Calculated properties

| Crystal | Case | Theory | Remark | Result |
|---|---|---|---|---|
| a-InGaZnO (In:Ga:Zn = 1:1:4) | O atom (neighbours Ga at 1.88 Å (which has 3 O), Zn at 1.95 Å (4 O), Zn at 2.01 Å (4 O), In at 2.39 Å (5 O); 2.67 Å from the defect) at an O vacancy holding one H (charge -1; as H on metal; the missing O was bonded to 1 In, 1 Ga and 1 Zn; nearest metals Ga at 2.0 Å, In at 2.1 Å, Zn at 2.4 Å, In at 3.2 Å and Zn at 3.5 Å) | HSE06 ΔSCF on r2SCAN geometries | not checked against measurements; a learned potential made the glass; it may ionize in a larger cell; metals trap two of the electrons, and in HSE06 such forms are almost never as stable as charge +1; without the cell's charged background, about 0.2 eV higher per unit of positive charge | O 1s XPS binding energy shift vs. the mean over O atoms in the defect-free film -0.21 eV |
| α-cristobalite SiO2(101) with 4.9 single silanols per nm² | O atom (in C2H8HfInO3; bonded to Hf and In; accepting an H bond from O) of the adsorbed product of the step Hf-O-H* + InMe3 → Hf-O-InMe2* + CH4 (earlier: HfCl4 binds at O-H and loses Cl as HCl, then H2O replaces the grafted group's Cl with OH, releasing HCl (three times)), coverage 0.61 per nm² | r2SCAN ΔSCF on r2SCAN+rVV10 geometries | its lab check passed, but had no case like this; the product may have lower forms | O 1s core-level binding energy (CLBE, from the surface's pre-adsorption vacuum level, aligned to one measured peak) 535.51 eV; O 1s binding energy shift relative to the substrate peak -2.46 eV; initial-state contribution to the O 1s core-level shift relative to the substrate peak -1.29 eV; final-state relaxation term in BE(O 1s) − BE(substrate O 1s) -1.17 eV |
| gas-phase silylation Pt(CH3)2(cod) + Si2H6 → Pt(SiH3)(CH3)(cod) + SiH3CH3 | cod: 1,5-cyclooctadiene | ωB97M-V//ωB97X-D3(BJ) | not checked against measurements | H(TS) − ΣH(isolated starting reactants) at 298 K for step 1 of 2 on the singlet path 67.8 kJ mol⁻¹ |
| gaseous Ru(dmpd)2⁺ | doublet, cation of: bis(2,4-dimethylpentadienyl)ruthenium | ωB97X-D3(BJ) | - | Hirshfeld charge of the ruthenium atom 0.48 e; Hirshfeld charge on each 2,4-dimethylpentadienyl ligand 0.26 e; integrated spin density on the Ru atom (Hirshfeld partitioning) 0.77; Hirshfeld spin population on each 2,4-dimethylpentadienyl ligand 0.11 |